At the DFT-r2SCAN level, amorphous Si76B24 oxide (remark: a learned potential made the glass) shows a static dielectric constant of 3.742.